RhSn4 (space group P3121, no. 152), at 2 GPa; DFT (PBEsol); volume: 22 Å³ per atom